First-principles data

Compound; Space group; System; Theory; Remark; Result
rubidium iridium antimonide (RbIr2Sb2); I4/mmm, #139; -; r2SCAN; -; "shear modulus G 29 GPa; Young's modulus 73 GPa"
AgCrP2Se6; C2/c; -; r2SCAN+rVV10; -; "shear modulus G 16 GPa; Young's modulus 42 GPa"
ordered Ga1.5Al0.5O3; R-3, #148; -; r2SCAN; -; magnetic moment 0.00 μB/atom
CuPN2; I-42d; (112) surface; r2SCAN+rVV10; may be polar; γ_surf 1.89 J/m2
Hf-Co-In compound Hf2CoIn; C2/m, #12; (0 0 1)-oriented surface; r2SCAN; -; ΔE_ads of undissociated H2O at the r²SCAN level -0.95 eV
Sr-Ni-Al compound SrNiAl4; Cmcm, #63; (0 1 0)-oriented surface; r2SCAN; on (010), nearest to Al; "kinetic barrier to dissociation of surface-bound NH3 with the r2SCAN meta-GGA 0.58 eV; NH3 dissociation TS energy (r2SCAN) -0.22 eV"
hafnium vanadium nitride (Hf3V3N); Fd-3m, #227; (3 1 1)-oriented surface; r2SCAN+rVV10; -; γ_surf 2.55 J/m2
iron germanide (Fe7Ge); I4/mmm, #139; (1 1 6)-oriented surface; r2SCAN; -; γ_surf 2.18 J/m2